Computed values

CdGeO3 ilmenite in R-3 | DFT (r2SCAN) | binding energy of a hydrogen-like donor 23.89 meV | orbital radius of a hydrogen-like donor 24.1 Å | static permittivity that screens a point charge 12.5